First-principles data

Within LAK with a full core hole on r²SCAN geometries, an O atom (neighbours Ga at 1.92 Å (which has 4 O), Zn at 1.96 Å (4 O), Zn at 2.07 Å (4 O), Zn at 2.08 Å (4 O); 2.9 Å from the defect) at an O vacancy (charge +2; the missing O was bonded to 2 In and 2 Zn; nearest metals In at 2.4 Å, Zn at 2.4 Å, In at 2.4 Å, Zn at 2.5 Å and Zn at 3.2 Å) in non-crystalline InGaZnO4 formed by cooling at 270 kelvin per picosecond (smeared by 1 eV, energy axis anchored to the peak position measured for ZnO) (remark: such values missed their lab check; a learned potential made the glass) is found to have an oxygen K-edge photoabsorption onset (defined by σ reaching 0.25 Mb) of 532.44 eV, a center of gravity of the O K-edge absorption from 528 to 548 eV of 538.16 eV and a position of the only O K-edge absorption peak of 534.8 eV.
the transfer of one oxygen atom from HCOOH* to the surface, leaving CHOH*, on Ir(111) initially covered with 1.9 Cp rings/nm² (A = 1.61 nm²) was studied in rev-vdW-DF2 (remark: not checked against measurements; the layer has a lower arrangement that the search missed), where its ΔE_rxn (species adsorbed separately) equals 0.16 eV.
Within RPBE on r²SCAN geometries, interstitial Bi in amorphous TiSi (relaxed from the largest voids, site-averaged) (remark: not checked against measurements; a learned potential made the glass) is found to have a solution energy referenced to bulk Bi of 1.62 eV.
Be on the Zr site (Be_Zr) in monoclinic zirconia (#14) (charge -1, spin 1/2, about C1 symmetry, nucleus: Zr with 7 O at 2.05 to 2.21 Å, 2.2 Å from the atom with the most spin) was studied in PBEsol on HSE06 geometries (remark: this charge is never the stable one), where its ⁹¹Zr quadrupole coupling constant C_Q equals -30.0 MHz and its Voronoi atomic spin population ρ equals -0.011 electrons.
Within HSE06 ΔSCF on r²SCAN+rVV10 geometries, a C atom (in C2H3O2; bonded to 3 H and C) of reacted acetic acid (split into C2H3O2 (on Al) and H (on O)) on bare a-Al2O3 surface (areal coverage of 0.90 per square nanometer) (remark: not checked against measurements; one small patch, and a learned potential made the glass; other products may be lower) is found to have a C 1s binding energy shift relative to C bonded to 3 H and C in gas-phase AcOH of -0.52 eV.
A free-standing 0.82 nm thick (11-20) film of Cu2Al3 (P-3m1) (4 atomic layers, 300 K, current along [1-100]) was studied in PBEsol on rescaled r²SCAN geometries (remark: not checked against measurements), where its ballistic Landauer conductance per unit width at μ − E_F = -0.2 eV equals 6.51 G₀/nm, its ballistic Landauer conductance per unit width at μ − E_F = -0.1 eV equals 6.18 G₀/nm, its ballistic Landauer conductance per unit width at μ − E_F = +0.1 eV equals 6.91 G₀/nm and its ballistic Landauer conductance per unit width at μ − E_F = +0.2 eV equals 7.02 G₀/nm.
Vacancy-mediated vanadium diffusion in Ni3Si (trinickel silicide) (#221) (substitutional on the Ni site, paired with V_Ni) was studied in optB86b-vdW on r²SCAN geometries (remark: the same calculation in r2SCAN missed its lab check; an upper bound), where its diffusion activation energy at constant vacancy concentration equals 0.85 eV.
Within ωB97M-V/SMD//B3LYP-D4, the first transition state in the aqueous cleavage of the Si-N bond of Si(NH2)3-NH2 (a cluster model of silicon nitride) by water (no further explicit waters, etchant at 1 mol/L, associative path; at this point: Si-O forms and H transfer) is found to have a Si-N Wiberg bond order (bond to the leaving group) of 0.50, an IAO partial charge of the central Si of 1.74 e, an IAO-derived partial atomic charge on the N being displaced of -0.80 e and a Wiberg bond index (WBI) for the incipient Si–O bond of 0.19.